Simulation summary

We ran PBEsol on the (101) surface of B2 Co2 Pr1 (space group #139) (film thickness 9.9 Å) (remark: doubtful: the run may have ended in a false, metastable or unconverged electronic or spin state) and found that its surface formation energy is 2.66 J m-2.

We ran r²SCAN on the (11-20) surface of RbFeO6I (space group P312) (7.5 Å film) and found that its magnetic moment per atom is 0.37 Bohr magnetons per atom.

We ran rVV10 on an ultrathin sheet of Bi2 Pb1 Po4 (space group #166) (1L) and found that its formation energy is -0.08 eV/atom.

When a Zn-for-In substitution (ZnIn) in In1 Mg1 Pt2 (space group #123) (substitution level 1/8) is calculated with r²SCAN, the unit cell dimension a is 4.170 Å, the c-axis length is 3.746 Å, the average bond length at the dopant site (12 nearest neighbors) is 2.803 Å and the relative change in volume per atom is -1.343 %.

When Ag2 Co3 (space group #156) is calculated with PET-OMat-S (machine-learned potential), the B_0 is 134 GPa.

We ran HSE06 on a (10-10) film of Ti6Bi2P (about 12 Å thick (on the ordered crystal's own axes), with Sc for the outermost Ti) and found that its computed band-gap energy is 0.00 eV.

We ran HSEsol on Mo6 P1 S7 Sr1 (space group #1) (close dopant pair) (remark: doubtful: it includes the strain energy of another functional's geometry) and found that its pair interaction energy (negative = attractive) is -1.338 eV.

When an Al-for-Cu substitution (AlCu) in Cu1 Li2 O4 Rh1 (space group #10) (substitution level 1/4) is calculated with HSE06 (remark: doubtful: it includes the strain energy of another functional's geometry), the substitution energy E_sub is -7.06 eV.

We ran PET-OMAD-S (machine-learned potential) on KLiS (space group P4/nmm) and found that its cell volume per atom is 21.0 Å^3/atom.

We ran r²SCAN on Cd1 O6 Pd1 Pt2 (space group #65) and found that its unit cell dimension a is 7.217 Å, its unit cell dimension b is 10.22 Å and its c-axis length is 3.168 Å.

When the (110) surface of Co1 Hf1 Sc1 Zn1 (space group #99) (film thickness 4.5 Å) is calculated with r²SCAN, the magnetic moment per atom is 0.01 Bohr magnetons per atom.

When the (11-20) surface of As4 B1 Ga2 In1 (space group #160) (film thickness 5.9 Å) is calculated with HSE06, the E_vac − E_CBM is 4.26 eV.

When LaRuSi2 (space group P21/m) is calculated with PBEsol, the formation energy is -0.87 eV/atom.

When the (11-20) surface of ordered In0.25Al0.75As0.5Sb0.5 (space group #160) (film thickness 10.6 Å) is calculated with optB86b-vdW, the E_vac − E_CBM is 4.37 eV.

We ran WC on Ba1 O3 Ta1 (space group #221) and found that its N(E) within ~0.4 eV of E_F is 0.234 states/eV per atom.

When Cr1 In2 O6 (space group #121) is calculated with GW (G0W0 from r2SCAN), the computed band-gap energy is 3.35 eV.

When the (101) surface of Ga2 Ti1 Zr2 (space group #127) (film thickness 5.0 Å) is calculated with r²SCAN, the magnetic moment per atom is 0.20 Bohr magnetons per atom.

We ran HSE12 on the (110) surface of Au1 Bi1 Ca2 (space group #225) (film thickness 5.3 Å) and found that its ionization energy is 3.38 eV.

When N2 V3 (space group #167) is calculated with vdW-DF-C09, the N(E) within ~0.4 eV of E_F is 0.695 states/eV per atom.

We ran optPBE-vdW on the (110) surface of Ag1 Se1 Y2 (space group #63) (film thickness 11.7 Å) and found that its work function φ is 3.14 eV.

When the (11-20) surface of MgPbSSe (space group P-6m2) (6.0 Å film) is calculated with PET-OMat-S (machine-learned potential), the surface formation energy is 0.47 J m-2.

When the (10-10) surface of Cr1 Nb1 P1 (space group #189) (film thickness 11.0 Å) is calculated with PBEsol, the surface formation energy is 2.68 J m-2.

We ran r²SCAN on the (11-20) surface of SrPtSb (space group P-6m2) (4.5 Å film) (remark: doubtful) and found that its N(E) within ~0.2 eV of E_F is 0.764 states/eV per atom.

We ran SevenNet-0 (machine-learned potential) on Mo8Co5Ir3 (space group Fmm2) and found that its formation energy is -0.13 eV/atom.

When Hg3 Yb1 (space group #194) is calculated with mBEEF (remark: doubtful: it includes the strain energy of another functional's geometry), the formation energy is -0.52 eV/atom.

We ran PBEsol on a neutral Y-on-Ca antisite defect (YCa) (8-fold site) in Ca3 Pt4 Y1 (space group #139) (32-atom cell, chemical potentials of the pure elements) (remark: doubtful) and found that its E_f is -1.09 eV.

When a neutral Te vacancy (site 5 of 9) in Zn10STe9 (space group P1) (40-atom cell, from the pure elements) is calculated with r²SCAN, the E_f is 3.22 eV.

When a neutral Ba monovacancy (VBa) in As1 Au2 Ba2 Sn1 (space group #187) (24-site supercell) is calculated with WC, the N(E) within ~0.4 eV of E_F is 0.529 states/eV per atom.

We ran PBEsol on a neutral H monovacancy (VH) (site 1 of 4) in AgC2N2H4S (space group #2) (60-site supercell) and found that its average outward breathing displacement of the defect's nearest neighbours is 0.085 Å and its largest displacement magnitude among host-lattice atoms is 0.246 Å.

When the (11-20) surface of Co1 Cu4 Ni3 (space group #160) (film thickness 3.7 Å) is calculated with MACE-MPA-0 (machine-learned potential), the surface formation energy is 1.94 J m-2.

When a Ru-for-Fe substitution (RuFe) (next to 8 Fe) in Fe2 Si1 (space group #164) (substitution level 1/24) is calculated with r²SCAN (remark: doubtful), the unit cell dimension a is 3.923 Å, the c-axis length is 4.854 Å, the average bond length at the dopant site (8 nearest neighbors) is 2.455 Å and the relative change in volume per atom is 1.661 %.

When As1 Ni1 Sb1 (space group #31) is calculated with MACE-MPA-0 (machine-learned potential), the cell volume per atom is 18.9 Å^3/atom.